According to MACE-MPA-0 (machine-learned potential), manganese titanate in R3c ((0001) in-plane biaxial strain of -3%) has an energy relative to the unstrained structure of 21.31 meV per atom and a direction-averaged in-plane stress σ_ip (positive for tension) of -9.987 GPa. At the PET-OMAD-S+D3(BJ) (machine-learned potential) level, bismuth telluride in R3̄m ((0001) in-plane biaxial strain of +1.6%) shows an energy relative to the unstrained structure of 1.835 meV per atom and a direction-averaged in-plane stress σ_ip (positive for tension) of 0.568 GPa. According to GGA-PBE, cadmium metaarsenate in P3̄1m (remark: doubtful) has a harmonic average of the effective mass of holes over crystal directions of 2.595 m₀. According to SevenNet-0 (machine-learned potential), an isolated sheet of PtZrS₄ (+2% in-plane uniaxial strain perpendicular to the shortest lattice vector) has a lowest zone-centre optic mode frequency (negative when imaginary) of 34.75 cm-1.